When the (100) surface of Na4InBr5 (space group I4/m) (19.2 Å thin film) is calculated with TM, the computed smallest direct gap is 2.044 eV.
When the (100) surface of K2HOBr (space group P21/m) (6.3 Å film) is calculated with HISS+SOC, the computed smallest direct gap is 5.287 eV.
When the (11-20) surface of ScAlN2 (space group P3m1) (8.3 Å thin film) is calculated with optB88-vdW, the computed smallest direct gap is 2.395 eV.
When the (11-20) surface of CsCaSbCl6 (space group P312) (3.5 Å film) is calculated with DFT-PBEsol, the computed smallest direct gap is 2.587 eV.